HgSnAs2 (I-42d)
functional: HSE06 with spin-orbit coupling
Weyl node separation (nodes closest to E_F, HSE06): 0.00 Å⁻¹
log10 of the conduction electron concentration in cm⁻³ at room temperature (HSE06): 18.1

NaZnBi (F-43m)
functional: HSE06 with spin-orbit coupling
Weyl node separation (nodes closest to E_F, HSE06): 0.00 Å⁻¹
log10 of the conduction electron concentration in cm⁻³ at room temperature (HSE06): 20.0

NaCdAs (P4/nmm)
functional: HSE06 with spin-orbit coupling
Weyl node separation (nodes closest to E_F, HSE06): 0.00 Å⁻¹
log10 of the conduction electron concentration in cm⁻³ at room temperature (HSE06): 15.3

HfPdGe (Pnma)
functional: HSE06 with spin-orbit coupling
Weyl node separation (nodes closest to E_F, HSE06): 0.00 Å⁻¹
log10 of the conduction electron concentration in cm⁻³ at room temperature (HSE06): 19.8

Hg4Po3Te (P-43m)
functional: HSE06 with spin-orbit coupling
Weyl node separation (nodes closest to E_F, HSE06): 0.00 Å⁻¹
log10 of the conduction electron concentration in cm⁻³ at room temperature (HSE06): 19.1

AgSbTe (P-1)
functional: HSE06 with spin-orbit coupling
Weyl node separation (nodes closest to E_F, HSE06): 0.00 Å⁻¹
log10 of the conduction electron concentration in cm⁻³ at room temperature (HSE06): 17.8